Computed values

[r2SCAN+rVV10] trigonal Se2Te4Ti3 [#156]: Ti 3d projected DOS at the Fermi level (states/eV per Ti atom) = 0.78, Te 5s projected DOS at the Fermi level (states/eV per Te atom) = 0.005, Te 5p projected DOS at the Fermi level (states/eV per Te atom) = 0.10, Se 4p projected DOS at the Fermi level (states/eV per Se atom) = 0.10
[r2SCAN+rVV10] tetragonal AmKSe4 [#125]: Am 6d projected DOS at the Fermi level (states/eV per Am atom) = 0.081, Am 5f projected DOS at the Fermi level (states/eV per Am atom) = 1.27, Se 4p projected DOS at the Fermi level (states/eV per Se atom) = 0.14
[r2SCAN+U] cubic CaCo4Cu3O12 [#204]: Ca 3d projected DOS at the Fermi level (states/eV per Ca atom) = 0.053, Cu 3d projected DOS at the Fermi level (states/eV per Cu atom) = 0.062, Co 3d projected DOS at the Fermi level (states/eV per Co atom) = 0.57, O 2p projected DOS at the Fermi level (states/eV per O atom) = 0.43
[r2SCAN] orthorhombic Al9Ni4Sc11 [#65]: Sc 3d projected DOS at the Fermi level (states/eV per Sc atom) = 0.62, Ni 3d projected DOS at the Fermi level (states/eV per Ni atom) = 0.23, Al 3p projected DOS at the Fermi level (states/eV per Al atom) = 0.23
[r2SCAN] trigonal Al2Si2Sr [#164]: Sr 4d projected DOS at the Fermi level (states/eV per Sr atom) = 0.079, Al 3p projected DOS at the Fermi level (states/eV per Al atom) = 0.032, Si 3p projected DOS at the Fermi level (states/eV per Si atom) = 0.086
[r2SCAN+rVV10] monoclinic Ba8BiP4 [#12]: Ba 5d projected DOS at the Fermi level (states/eV per Ba atom) = 0.13, Bi 6s projected DOS at the Fermi level (states/eV per Bi atom) = 0.005, Bi 6p projected DOS at the Fermi level (states/eV per Bi atom) = 0.18, P 3p projected DOS at the Fermi level (states/eV per P atom) = 0.050
[r2SCAN] tetragonal Ge4La2Rh3Ta [#115]: La 5d projected DOS at the Fermi level (states/eV per La atom) = 0.61, La 4f projected DOS at the Fermi level (states/eV per La atom) = 0.10, Ta 5d projected DOS at the Fermi level (states/eV per Ta atom) = 1.04, Rh 4d projected DOS at the Fermi level (states/eV per Rh atom) = 0.66, Ge 4s projected DOS at the Fermi level (states/eV per Ge atom) = 0.038, Ge 4p projected DOS at the Fermi level (states/eV per Ge atom) = 0.39
[r2SCAN] hexagonal ErOs2 [#194]: Er 5d projected DOS at the Fermi level (states/eV per Er atom) = 0.42, Os 5d projected DOS at the Fermi level (states/eV per Os atom) = 1.20
[r2SCAN] rhombohedral CSeZr2 [#166]: Zr 4d projected DOS at the Fermi level (states/eV per Zr atom) = 0.46, C 2p projected DOS at the Fermi level (states/eV per C atom) = 0.027, Se 4p projected DOS at the Fermi level (states/eV per Se atom) = 0.049
[r2SCAN] tetragonal As4La2NbRh3 [#115]: La 5d projected DOS at the Fermi level (states/eV per La atom) = 0.24, La 4f projected DOS at the Fermi level (states/eV per La atom) = 0.045, Nb 4d projected DOS at the Fermi level (states/eV per Nb atom) = 0.76, Rh 4d projected DOS at the Fermi level (states/eV per Rh atom) = 0.34, As 4s projected DOS at the Fermi level (states/eV per As atom) = 0.037, As 4p projected DOS at the Fermi level (states/eV per As atom) = 0.12
[r2SCAN] BaZnGaGe2 [I-4m2]: Ba 5d projected DOS at the Fermi level (states/eV per Ba atom) = 0.19, Zn 3d projected DOS at the Fermi level (states/eV per Zn atom) = 0.005, Ga 4s projected DOS at the Fermi level (states/eV per Ga atom) = 0.096, Ga 4p projected DOS at the Fermi level (states/eV per Ga atom) = 0.21, Ge 4s projected DOS at the Fermi level (states/eV per Ge atom) = 0.042, Ge 4p projected DOS at the Fermi level (states/eV per Ge atom) = 0.15
[r2SCAN+rVV10] rhombohedral AsBi3La8Te4 [#166]: La 5d projected DOS at the Fermi level (states/eV per La atom) = 0.68, La 4f projected DOS at the Fermi level (states/eV per La atom) = 0.13, Bi 6s projected DOS at the Fermi level (states/eV per Bi atom) = 0.002, Bi 6p projected DOS at the Fermi level (states/eV per Bi atom) = 0.095, As 4s projected DOS at the Fermi level (states/eV per As atom) = 0.003, As 4p projected DOS at the Fermi level (states/eV per As atom) = 0.055